Computed values

Ba2CaCu2Si2 [R-3m] by r2SCAN+rVV10 => E<sub>form</sub> -0.36 eV atom⁻¹
CaNb<sub>2</sub>O<sub>4</sub> [Cmcm, No. 63] by r²SCAN => E<sub>form</sub> -2.68 eV atom⁻¹
GaMnN<sub>2</sub> [Pna2<sub>1</sub>, No. 33] by r²SCAN => E<sub>form</sub> -0.42 eV atom⁻¹
ordered MnCoNiSn<sub>0.5</sub>Ge<sub>0.5</sub> [P-4m2, No. 115] by r²SCAN => E<sub>form</sub> -0.24 eV atom⁻¹